Simulation summary

Calculations on Bi6ZrO12 [R-3] with r²SCAN, with independent particles yield a film's extinction coefficient k at 365 nm of 0.16 and a film's refractive index n at 365 nm of 2.70.

Calculations on NiLi$_{2}$O$_{2}$F [C2/m] with r²SCAN+U yield a net moment of 0.00 μB per atom.